With PBE, we obtain for layered LiRhO$_{2}$ (R-3m) a Γ-point frequency of the computational cell's topmost phonon branch of 518.8 cm^-1.